Relaxed structures from a DFT study of these cases:
- C on O's site with added H near the interface of amorphous HfO2 on amorphous InGa3Zn2O8
- C on O's site near the interface of amorphous HfO2 on amorphous InGa3Zn2O8

They can include metastable forms and reference structures, such as a clean host or a free molecule. Learned potentials proposed many of the starting structures, and made any amorphous part.

A periodic cell (CGa30HHf40In10O159Zn20, charge +2, net moment 1 μB), relaxed in r2SCAN:
261
Lattice="11 0 0 0 11 0 0 0 25.96" pbc="T T T"
O 6.258 8.405 0.032
Ga 0.891 4.855 0.161
O 0.684 1.352 0.388
Ga 1.819 9.386 0.528
O 4.238 -0.001 0.695
O 4.528 5.747 0.758
O 10.301 5.831 0.947
O 0.487 8.132 0.869
O 3.429 8.454 0.927
Zn 4.786 1.882 0.99
In 9.782 2.42 1.061
O 7.708 9.959 1.329
Zn 7.286 0.847 1.656
O 1.841 5.522 1.675
O 7.207 5.838 1.701
Zn 7.103 7.954 1.773
In 9.822 9.775 1.767
O 1.126 10.397 1.956
Ga 1.457 1.294 2.121
O 6.234 2.603 2.148
Zn 5.717 4.571 2.06
Ga 4.492 9.748 2.092
O 3.215 2.016 2.307
Ga 0.512 6.78 2.266
O 9.068 7.763 2.298
O 9.408 0.814 2.411
O 0.647 3.01 2.419
In 3.478 6.764 2.446
O 8.957 3.685 2.544
Ga 8.933 5.568 2.482
Zn 2.63 3.865 2.686
O 5.226 8.06 2.858
O 5.77 0.032 2.99
O 1.701 7.833 3.222
O 4.243 4.897 3.398
Zn 7.602 2.809 3.583
O 10.628 5.771 3.565
O 3.369 10.099 3.559
Zn 4.065 0.924 3.708
Ga 1.5 9.639 3.727
Ga 0.2 4.046 3.913
O 10.397 9.597 3.96
O 1.207 0.728 4.127
O 8.222 6.037 4.24
In 10.087 0.79 4.408
In 9.147 7.897 4.439
Ga 6.862 10.593 4.38
O 1.937 4.194 4.622
O 7.184 8.814 4.582
Ga 5.497 7.875 4.691
O 8.051 1.012 4.847
O 3.464 6.914 4.911
O 6.689 3.591 5.042
O 10.267 2.936 5.053
Ga 3.452 5.082 5.164
O 4.052 1.679 5.543
Ga 7.293 5.218 5.515
O 5.911 6.408 5.69
O 1.668 9.429 5.746
O 6.141 0.002 5.997
In 1.579 0.703 6.179
Zn 5.272 3.147 6.206
Ga 2.787 8.03 6.17
O 9.773 7.739 6.433
O 4.6 8.672 6.373
O 10.591 0.125 6.523
C 3.69 1.019 6.67
Ga 7.538 1.059 6.738
Ga 10.457 3.301 6.831
O 4.048 4.488 6.849
Zn 10.96 9.158 6.763
Ga 4.821 10.373 7.071
O 7.926 5.16 7.276
O 0.929 2.322 7.406
Zn 5.711 7.194 7.393
H 3.643 1.709 7.521
O 10.52 5.006 7.468
O 9.071 2.227 7.558
O 6.345 2.262 7.553
Ga 9.103 6.563 7.669
O 2.02 7.37 7.708
O 8.295 10.706 7.848
Ga 9.908 0.544 8.275
Zn 0.92 5.844 8.341
O 7.424 7.621 8.256
O 5.75 10.409 8.648
In 7.727 3.547 8.677
O 0.234 9.784 8.712
Ga 4.233 4.602 8.812
O 4.592 6.555 8.831
Ga 7.393 9.401 8.883
Zn 1.754 2.592 9.033
Zn 5.52 1.474 9.188
O 3.739 2.832 9.174
O 10.195 6.924 9.274
O 3.566 9.126 9.337
Ga 2.95 7.296 9.392
O 6.026 4.548 9.597
Ga 1.913 9.837 9.604
O 2.355 5.47 9.662
O 1.986 0.591 9.986
O 9.889 1.009 10.083
O 7.19 2.004 10.081
Ga 10.506 8.688 10.092
In 6.334 6.58 10.204
O 8.811 9.393 10.212
O 8.831 4.146 10.455
O 1.467 8.14 10.512
O 6.357 8.778 10.488
Ga 4.842 9.878 10.628
Ga 9.522 5.844 10.722
O 4.855 0.697 10.807
O 1.16 3.029 10.78
Ga 8.279 0.877 11.051
Zn 0.482 0.616 11.194
In 3.32 1.963 11.236
O 8.138 6.871 11.199
Zn 7.142 3.425 11.536
Ga 1.831 4.728 11.485
O 3.549 3.998 11.693
O 10.973 5.281 11.656
O 5.005 6.671 11.802
Ga 7.835 8.807 11.758
O 0.037 9.627 11.834
In 10.187 3.152 12.057
O 4.31 9.313 12.288
O 7.583 10.671 12.253
O 8.294 2.088 12.506
Ga 4.709 5.071 12.54
Ga 1.105 8.088 12.523
O 2.055 6.379 12.783
O 2.733 0.919 12.92
O 10.912 1.327 12.868
O 6.227 4.157 12.969
Zn 5.551 8.06 13.148
O 1.272 3.755 13.307
O 10.508 7.409 13.314
O 7.463 8.191 13.415
Zn 10.343 10.429 13.484
Zn 3.429 10.22 13.652
O 9.672 4.229 13.804
Hf 0.208 5.554 13.867
Hf 7.366 0.831 14.117
Hf 1.54 1.968 14.127
O 2.035 8.644 14.084
O 4.272 5.283 14.369
Zn 8.829 7.4 14.541
O 5.686 2.058 14.71
Hf 3.133 6.958 14.725
O 8.89 10.693 14.739
O 4.851 8.003 14.949
O 0.519 10.849 15.042
Hf 5.721 4.052 15.053
O 8.431 2.164 15.341
O 6.076 10.638 15.257
O 1.619 5.692 15.352
O 2.996 2.469 15.496
O 3.262 10.602 15.529
O 7.318 5.092 15.582
O 10.038 5.984 15.59
O 0.352 2.253 15.749
Hf 9.116 4.103 15.826
Hf 9.914 0.88 16.105
Hf 4.57 1.008 16.124
O 7.915 7.882 16.178
Hf 1.512 9.498 16.18
Hf 6.141 8.887 16.421
O 2.654 7.699 16.604
O 10.959 8.13 16.697
O 5.382 3.98 17.022
O 10.937 4.165 17.062
Hf 0.669 6.24 17.091
Hf 1.805 3.027 17.163
O 5.442 7.217 17.528
O 10.139 10.411 17.487
O 5.934 1.24 17.602
O 8.417 4.308 17.723
Hf 9.114 8.525 17.745
Hf 6.836 5.677 17.799
O 3.478 1.904 17.889
O 9.497 1.864 17.876
O 4.923 9.748 17.91
O 7.481 9.748 17.868
O 2.134 10.117 17.908
O 2.171 4.862 18.01
Hf 3.66 8.115 18.436
O 1.024 1.812 18.561
O 8.218 6.885 18.695
Hf 5.269 2.876 18.793
Hf 10.037 3.679 18.909
O 10.735 5.797 18.911
O 1.635 7.541 18.985
Hf 10.059 0.447 19.246
Hf 6.397 10.969 19.206
Hf 2.668 0.526 19.323
O 6.055 4.812 19.407
O 10.122 8.469 19.542
O 3.824 6.497 19.678
O 6.908 2.127 19.788
Hf 1.772 5.651 19.928
O 4.624 0.956 19.987
O 3.247 9.451 20.094
O 8.349 10.826 20.11
O 0.759 10.825 20.189
O 0.72 3.924 20.318
O 8.845 4.559 20.279
O 4.182 3.463 20.427
O 9.841 2.111 20.453
Hf 9.454 6.531 20.453
Hf 0.952 8.803 20.515
O 6.126 9.758 20.908
O 2.366 1.621 21.135
Hf 4.744 5.347 21.164
Hf 7.614 3.266 21.283
O 0.402 6.815 21.275
O 8.044 7.705 21.329
Hf 0.556 2.299 21.511
O 2.658 5.607 21.748
Hf 8.076 9.65 21.798
Hf 4.366 9.058 21.86
O 10.253 9.479 21.928
Hf 4.22 2.024 21.986
O 6.639 4.917 21.976
O 5.285 7.193 22.024
O 2.279 8.46 22.148
O 6.235 2.147 22.512
O 9.134 5.743 22.508
O 4.246 10.975 22.526
O 8.719 2.8 22.924
O 4.248 3.981 22.895
Hf 7.226 6.693 22.951
O 0.507 3.48 23.114
Hf 1.637 6.783 23.072
O 0.421 0.945 23.223
O 7.135 8.739 23.473
O 8.648 10.767 23.487
Hf 10.648 10.164 23.725
Hf 9.688 4.357 23.834
O 3.192 1.731 24.015
O 0.336 8.223 23.982
O 4.259 8.931 24.026
Hf 7.119 2.218 24.402
O 3.091 6.353 24.425
O 0.311 5.801 24.509
O 5.785 5.968 24.472
Hf 1.295 2.172 24.645
Hf 3.941 10.875 24.553
O 6.074 0.326 24.739
Hf 4.152 4.479 24.773
O 8.435 6.705 24.767
O 1.928 10.328 24.94
O 8.041 3.97 25.014
Hf 7.487 9.937 25.136
O 5.437 3.015 25.422
Hf 10.191 7.364 25.393
Hf 4.624 7.458 25.351
O 10.695 3.498 25.51
O 2.351 3.813 25.494
O 9.598 9.437 25.497
Zn 7.218 5.509 25.791
O 8.235 1.319 25.885

A periodic cell (CGa30HHf40In10O159Zn20, charge +3), relaxed in r2SCAN:
261
Lattice="11 0 0 0 11 0 0 0 25.96" pbc="T T T"
O 6.264 8.37 0.019
Ga 0.883 4.845 0.154
O 0.637 1.32 0.374
Ga 1.843 9.354 0.483
O 4.272 0.011 0.688
O 0.55 8.07 0.734
O 4.527 5.763 0.793
O 3.46 8.467 0.945
Zn 4.747 1.92 0.996
O 10.215 5.866 0.967
In 9.785 2.404 1.09
O 7.688 9.987 1.27
Zn 7.161 0.846 1.558
In 9.816 9.898 1.597
O 1.801 5.557 1.659
O 7.249 5.906 1.691
Zn 7.168 8.02 1.751
O 1.048 10.361 1.892
Zn 5.708 4.602 2
Ga 1.436 1.303 2.084
O 6.286 2.655 2.12
Ga 4.506 9.771 2.088
Ga 0.471 6.846 2.208
O 3.202 2.013 2.269
O 0.656 3.082 2.3
O 9.239 7.99 2.393
O 9.523 0.773 2.514
Zn 2.615 3.883 2.542
Ga 8.915 5.58 2.489
In 3.471 6.789 2.479
O 9.076 3.699 2.707
O 5.281 8.082 2.866
O 5.762 0.06 2.976
O 1.691 7.888 3.14
O 4.215 4.857 3.347
O 3.349 10.108 3.537
Zn 7.591 2.76 3.593
O 10.616 5.856 3.579
Ga 1.528 9.685 3.605
Ga 0.008 4.056 3.736
Zn 4.026 0.945 3.805
O 1.247 0.841 4.006
O 8.176 6.084 4.237
Ga 6.888 10.652 4.353
In 9.331 7.857 4.489
O 10.79 9.552 4.461
In 10.18 0.693 4.553
O 1.9 4.056 4.561
Ga 5.791 7.879 4.625
O 7.355 8.904 4.589
O 3.174 6.754 4.85
O 8.111 1.01 4.862
O 10.451 2.899 5.073
O 6.679 3.485 5.097
Ga 3.476 4.985 5.099
O 3.727 1.712 5.543
Ga 7.242 5.154 5.48
In 1.732 2.191 5.571
O 5.819 6.317 5.565
O 5.999 0.197 5.863
Zn 5.134 2.891 6.117
Ga 3.002 7.806 6.246
O 4.762 8.55 6.171
O 2.153 9.648 6.229
O 9.767 7.89 6.496
O 10.792 0.4 6.613
Zn 10.927 9.422 6.634
Ga 7.505 1.132 6.708
Ga 10.271 3.463 6.835
O 4.029 4.448 6.788
Ga 4.809 10.309 6.891
C 2.824 10.374 7.044
O 7.856 5.186 7.239
O 10.436 5.212 7.26
Zn 5.756 7.094 7.328
O 0.961 2.877 7.352
O 6.25 2.233 7.586
O 8.979 2.331 7.552
Ga 9.068 6.619 7.642
O 1.973 7.418 7.676
O 8.278 10.758 7.778
Ga 9.896 0.57 8.249
H 3.658 2.485 8.181
O 7.404 7.619 8.195
Zn 0.837 5.89 8.297
O 5.751 10.287 8.458
In 7.553 3.61 8.69
Ga 4.082 4.794 8.718
O 0.229 9.826 8.68
O 4.474 6.746 8.759
Ga 7.413 9.388 8.828
Ga 2.019 10.409 8.857
O 3.501 2.954 9.011
Zn 5.736 1.179 9.15
Zn 1.365 2.664 9.107
O 10.147 6.89 9.242
Ga 2.764 7.43 9.445
O 5.844 4.652 9.468
O 3.322 9.234 9.524
O 2.336 5.486 9.568
O 1.835 0.838 9.929
Ga 10.623 8.675 10.043
O 9.909 1.035 10.052
O 7.171 2.018 10.121
O 8.852 9.354 10.138
In 6.236 6.638 10.168
O 8.748 4.179 10.406
O 6.327 8.833 10.437
O 4.672 0.654 10.588
O 1.276 7.831 10.591
Ga 9.473 5.86 10.712
Ga 4.732 9.824 10.675
O 1.099 3.141 10.859
Ga 8.324 0.905 11.045
Zn 0.456 0.405 11.201
In 3.245 1.975 11.193
O 8.056 6.872 11.15
Ga 1.811 4.827 11.455
Zn 7.267 3.461 11.624
O 3.531 4.007 11.554
O 10.903 5.286 11.69
Ga 7.845 8.817 11.687
O 4.979 6.663 11.819
O 0.011 9.578 11.848
In 10.265 3.115 12.112
O 7.596 10.687 12.21
O 4.438 9.338 12.382
O 8.371 2.08 12.515
Ga 4.689 5.027 12.496
Ga 1.085 8.018 12.494
O 2.053 6.292 12.787
O 2.79 0.908 12.893
O 10.97 1.252 12.86
O 6.186 4.104 12.964
Zn 5.623 8.011 13.179
O 1.257 3.701 13.365
O 10.529 7.389 13.39
O 7.522 8.226 13.373
Zn 10.335 10.356 13.5
Zn 3.405 10.187 13.658
O 9.653 4.194 13.829
Hf 0.195 5.511 13.894
O 2.063 8.586 14.039
Hf 7.379 0.783 14.117
Hf 1.577 1.911 14.133
O 4.236 5.221 14.323
Zn 8.868 7.444 14.528
O 5.711 2.015 14.719
Hf 3.142 6.915 14.711
O 8.881 10.639 14.749
O 4.883 7.922 14.958
O 0.499 10.755 15.044
Hf 5.665 4.002 15.059
O 6.079 10.596 15.248
O 8.458 2.113 15.34
O 1.624 5.668 15.358
O 3.051 2.453 15.489
O 3.233 10.584 15.525
O 7.274 5.035 15.594
O 10.031 5.934 15.623
O 0.428 2.139 15.788
Hf 9.077 4.072 15.83
Hf 9.927 0.827 16.107
Hf 4.58 0.956 16.124
O 7.919 7.839 16.16
Hf 1.518 9.441 16.181
Hf 6.146 8.847 16.409
O 2.68 7.672 16.592
O 10.961 8.084 16.7
O 5.349 3.967 17.035
O 10.931 4.095 17.049
Hf 0.652 6.183 17.081
Hf 1.822 2.977 17.164
O 10.126 10.365 17.497
O 5.955 1.227 17.592
O 5.454 7.202 17.555
O 8.408 4.266 17.742
Hf 9.114 8.479 17.733
Hf 6.828 5.64 17.795
O 3.483 1.844 17.881
O 9.513 1.821 17.878
O 4.909 9.749 17.868
O 7.475 9.696 17.859
O 2.12 10.066 17.917
O 2.162 4.817 18.007
Hf 3.668 8.09 18.425
O 1.039 1.79 18.599
O 8.223 6.842 18.691
Hf 5.268 2.845 18.788
Hf 10.043 3.637 18.902
O 10.738 5.748 18.91
O 1.644 7.504 18.978
Hf 10.065 0.409 19.248
Hf 6.395 10.937 19.171
Hf 2.675 0.483 19.318
O 6.061 4.774 19.414
O 10.127 8.421 19.53
O 3.825 6.455 19.661
O 6.906 2.103 19.796
Hf 1.779 5.615 19.913
O 4.633 0.929 19.984
O 3.267 9.418 20.088
O 8.337 10.799 20.083
O 0.769 10.789 20.191
O 0.725 3.897 20.331
O 8.865 4.523 20.299
O 4.167 3.434 20.414
Hf 9.461 6.497 20.444
O 9.843 2.072 20.459
Hf 0.96 8.765 20.486
O 6.116 9.711 20.859
O 2.382 1.563 21.144
Hf 4.745 5.316 21.139
Hf 7.616 3.236 21.276
O 0.405 6.787 21.27
O 8.043 7.666 21.322
Hf 0.577 2.262 21.486
O 2.662 5.581 21.741
Hf 8.053 9.618 21.747
Hf 4.38 9.033 21.856
O 10.228 9.47 21.876
Hf 4.23 1.992 21.965
O 6.639 4.892 21.974
O 5.27 7.156 22.015
O 2.293 8.434 22.133
O 6.237 2.14 22.533
O 9.133 5.727 22.544
O 4.292 10.953 22.533
O 8.718 2.754 22.933
O 4.243 3.951 22.881
Hf 7.204 6.668 22.931
Hf 1.646 6.765 23.045
O 0.527 3.438 23.113
O 0.422 0.922 23.214
O 7.034 8.739 23.4
O 8.626 10.725 23.453
Hf 10.627 10.151 23.659
Hf 9.708 4.301 23.803
O 0.321 8.214 23.913
O 3.195 1.718 24.013
O 4.244 8.916 24.039
Hf 7.12 2.236 24.406
O 3.082 6.328 24.434
O 0.307 5.781 24.508
O 5.765 5.944 24.478
Hf 3.958 10.869 24.55
Hf 1.298 2.146 24.636
Hf 4.139 4.462 24.739
O 6.117 0.328 24.761
O 8.375 6.829 24.761
O 1.957 10.341 24.935
O 8.036 4.013 24.983
Hf 7.46 9.868 25.054
Hf 10.193 7.352 25.321
O 5.432 3.019 25.432
Hf 4.612 7.439 25.353
O 10.682 3.498 25.523
O 2.349 3.787 25.515
O 9.595 9.439 25.452
Zn 7.24 5.558 25.767
O 8.258 1.395 25.939

A periodic cell (CGa30HHf40In10O159Zn20, charge +3), relaxed in r2SCAN:
261
Lattice="11 0 0 0 11 0 0 0 25.96" pbc="T T T"
O 6.277 8.447 0.043
Ga 0.9 4.859 0.165
O 0.676 1.32 0.364
Ga 1.856 9.374 0.543
O 4.576 5.745 0.708
O 4.337 10.997 0.661
O 0.493 8.143 0.882
O 3.482 8.45 0.886
Zn 4.859 1.886 0.982
O 10.326 5.854 0.959
In 9.818 2.384 1.058
O 7.798 9.95 1.323
O 1.884 5.539 1.641
Zn 7.362 0.819 1.7
O 7.248 5.816 1.683
Zn 7.13 7.972 1.762
In 9.88 9.787 1.821
Zn 5.77 4.55 2.003
Ga 4.576 9.735 2.04
O 1.145 10.375 1.964
Ga 1.487 1.279 2.089
O 6.37 2.616 2.099
O 3.246 2.023 2.194
O 0.713 3.062 2.318
Ga 0.592 6.802 2.271
In 3.544 6.758 2.412
O 9.041 7.754 2.361
O 9.427 0.863 2.503
Ga 8.951 5.694 2.491
Zn 2.649 3.871 2.588
O 9.163 3.758 2.676
O 5.294 8.035 2.851
O 5.859 0.024 2.969
O 1.82 7.848 3.157
O 4.311 4.87 3.302
O 3.447 10.09 3.464
Zn 7.687 2.829 3.551
O 10.687 5.853 3.59
Zn 4.107 0.913 3.656
Ga 10.933 4.032 3.688
Ga 1.623 9.648 3.752
O 1.241 0.828 4.017
O 10.421 9.572 3.983
O 8.254 5.998 4.296
Ga 6.851 10.604 4.438
In 9.147 7.891 4.513
In 10.185 0.683 4.559
O 2.037 4.119 4.57
Ga 5.552 7.841 4.685
O 7.185 8.832 4.693
O 3.456 6.782 4.917
O 8.129 0.911 4.951
O 6.768 3.483 5.049
O 10.536 2.924 5.118
Ga 3.655 4.974 5.087
O 3.827 1.676 5.344
In 1.863 2.222 5.464
Ga 7.285 5.136 5.543
O 1.711 9.326 5.628
O 5.915 6.349 5.676
O 6.021 0.132 5.997
Zn 5.309 2.642 5.988
Ga 2.754 7.941 6.101
O 4.61 8.6 6.312
O 9.753 7.834 6.502
O 10.746 0.236 6.586
Zn 0.017 9.304 6.619
O 4.263 4.226 6.675
Ga 7.613 0.979 6.787
Ga 10.499 3.441 6.909
Ga 4.818 10.283 7.053
O 1.163 2.756 7.343
O 7.978 5.101 7.281
Zn 5.68 7.201 7.369
O 10.578 5.156 7.525
H 3.224 1.366 7.556
O 6.428 2.203 7.575
O 9.225 2.237 7.604
Ga 9.143 6.545 7.668
C 3.25 0.289 7.756
O 1.971 7.583 7.764
O 8.346 10.675 7.925
Ga 10.038 0.449 8.295
O 7.39 7.543 8.311
Ga 4.697 4.373 8.488
O 2.381 10.899 8.548
Zn 0.86 6.12 8.576
O 5.801 10.19 8.617
In 7.873 3.434 8.686
O 4.605 6.259 8.68
O 0.153 9.683 8.754
Zn 2.037 3.188 8.906
Ga 7.436 9.324 8.937
Ga 1.929 9.005 9.013
Zn 5.631 1.224 9.12
O 3.954 2.82 9.153
O 10.077 6.924 9.371
O 6.235 4.443 9.606
O 3.615 8.627 9.706
O 2.188 5.301 9.802
O 9.95 0.921 10.132
O 7.206 1.819 10.084
In 6.407 6.509 10.127
Ga 3.355 6.782 10.051
Ga 10.497 8.741 10.23
O 8.767 9.352 10.348
O 8.803 4.082 10.523
O 1.278 7.928 10.523
O 4.626 0.464 10.578
O 1.443 2.58 10.648
O 6.359 8.654 10.596
Ga 4.794 9.646 10.745
Ga 9.526 5.808 10.804
Ga 8.309 0.713 11.08
In 3.443 1.946 11.194
Zn 0.596 0.724 11.255
O 8.072 6.735 11.333
Zn 6.977 3.349 11.414
O 4.652 6.504 11.367
Ga 1.761 4.439 11.559
O 10.961 5.01 11.618
O 3.511 3.867 11.873
Ga 7.814 8.632 11.864
O 0.138 9.731 11.88
In 9.893 3.126 12.191
O 7.573 10.56 12.345
O 8.078 2.019 12.519
Ga 4.619 5.122 12.533
Ga 1.115 8.046 12.462
O 4.403 9.372 12.51
O 2.406 0.8 12.654
O 6.196 4.256 12.85
O 2.118 6.348 12.813
O 10.719 1.366 12.895
O 10.507 7.273 12.996
O 1.202 3.685 13.298
Zn 10.277 10.415 13.47
O 7.497 8.11 13.574
Zn 3.153 10.241 13.607
Zn 5.769 8.902 13.716
O 9.575 4.33 13.823
Hf 0.211 5.574 13.826
Hf 7.343 0.833 14.136
Hf 1.417 1.878 14.123
O 1.953 8.637 14.095
O 4.363 5.36 14.37
O 5.638 2.061 14.676
Zn 8.395 6.873 14.732
Hf 3.134 6.988 14.738
O 8.878 10.693 14.778
Hf 5.837 4.09 14.974
O 0.539 10.974 15.039
O 4.824 8.023 15.138
O 6.03 10.541 15.173
O 8.359 2.174 15.349
O 1.633 5.694 15.344
O 2.876 2.397 15.452
O 7.442 5.144 15.453
O 3.209 10.633 15.499
O 0.122 2.439 15.612
O 10.079 5.979 15.58
Hf 9.274 4.009 15.869
Hf 9.882 0.898 16.1
Hf 4.521 1.036 16.106
Hf 1.445 9.538 16.224
O 7.774 7.686 16.414
O 2.571 7.722 16.622
Hf 6.105 8.892 16.603
O 10.917 8.143 16.703
O 5.475 4.039 16.931
Hf 1.813 3.091 17.137
O 10.998 4.207 17.121
Hf 0.71 6.288 17.095
O 5.933 1.261 17.547
O 10.237 10.432 17.46
O 8.457 4.385 17.674
O 5.388 7.267 17.662
Hf 6.905 5.784 17.769
Hf 9.133 8.532 17.785
O 9.492 1.908 17.857
O 3.513 1.985 17.852
O 7.54 9.828 17.854
O 2.172 10.13 17.907
O 2.221 4.898 18.015
O 4.915 9.815 17.981
O 1.049 1.811 18.454
Hf 3.607 8.161 18.475
Hf 5.312 2.953 18.733
O 8.244 6.921 18.795
Hf 10.057 3.719 18.941
O 10.752 5.839 18.922
O 1.614 7.586 19.003
Hf 6.424 0.052 19.227
Hf 10.081 0.471 19.229
Hf 2.702 0.57 19.308
O 6.062 4.891 19.345
O 10.131 8.54 19.552
O 6.933 2.18 19.742
O 3.788 6.554 19.72
Hf 1.777 5.684 19.943
O 4.652 0.997 19.962
O 3.232 9.509 20.112
O 8.38 10.882 20.122
O 0.782 10.886 20.179
O 0.742 3.929 20.296
O 8.856 4.583 20.278
O 9.886 2.132 20.429
O 4.253 3.495 20.402
Hf 9.48 6.553 20.491
Hf 0.964 8.856 20.56
O 6.162 9.81 20.906
O 2.399 1.676 21.093
Hf 4.761 5.381 21.153
Hf 7.617 3.293 21.288
O 0.424 6.846 21.288
O 8.095 7.751 21.356
Hf 0.58 2.302 21.52
O 2.662 5.596 21.756
Hf 8.111 9.694 21.81
O 6.662 4.951 21.947
Hf 4.396 9.093 21.859
O 10.312 9.51 21.939
Hf 4.249 2.062 21.976
O 5.319 7.227 22.011
O 2.313 8.471 22.152
O 4.269 0.012 22.51
O 6.265 2.167 22.494
O 9.151 5.754 22.511
O 8.746 2.819 22.904
O 4.285 4.006 22.881
Hf 7.252 6.726 22.951
O 0.529 3.49 23.113
Hf 1.667 6.792 23.081
O 0.477 0.954 23.213
O 7.168 8.772 23.479
O 8.702 10.795 23.492
Hf 9.715 4.367 23.836
Hf 10.703 10.178 23.751
O 3.219 1.756 24.009
O 0.381 8.235 23.989
O 4.301 8.96 24
Hf 7.154 2.219 24.398
O 5.828 5.988 24.445
O 3.13 6.369 24.412
O 0.331 5.807 24.507
Hf 3.976 10.899 24.547
Hf 1.324 2.188 24.648
O 6.126 0.346 24.706
Hf 4.177 4.49 24.772
O 8.46 6.73 24.767
O 8.079 3.97 25.017
O 1.974 10.33 24.955
Hf 7.541 9.963 25.142
Hf 4.666 7.479 25.316
O 5.476 3.027 25.407
Hf 10.222 7.378 25.392
O 10.711 3.5 25.515
O 2.369 3.832 25.478
O 9.643 9.447 25.492
Zn 7.248 5.518 25.768
O 8.274 1.318 25.89
